Simulation summary

crystal  symmetry  functional  result  experiment
Al<sub>7</sub>Te<sub>10</sub>  #155  r²SCAN+rVV10 shifted to the HSE06 gap  long-wavelength refractive index 2.68; optical dielectric constant 7.18; RI at 589 nm 2.95; optical birefringence (λ → ∞) 0.009; 589 nm birefringence 0.035; threshold energy for direct absorption of 1 per micrometer 2.28 eV  -
CrLuSr<sub>3</sub>O<sub>6</sub>  #167  r²SCAN+U shifted to the HSE06 gap  long-wavelength refractive index 1.94; optical dielectric constant 3.78; RI at 589 nm 1.98; optical birefringence (λ → ∞) 0.092; 589 nm birefringence 0.104; Abbe no. 37  -
Kurrol's salt (NaPO<sub>3</sub>)  #14  r²SCAN shifted to the HSE06 gap  long-wavelength refractive index 1.52; optical dielectric constant 2.32; RI at 589 nm 1.53; optical birefringence (λ → ∞) 0.014; 589 nm birefringence 0.014; Abbe no. 81  NaPO3 (amorphous): refractive index = 1.482 (at 589 nm)
ScEuSi<sub>2</sub>O<sub>7</sub>  #5  r²SCAN shifted to the HSE06 gap  long-wavelength refractive index 1.74; optical dielectric constant 3.04; RI at 589 nm 1.77; optical birefringence (λ → ∞) 0.075; 589 nm birefringence 0.087; Abbe no. 29  -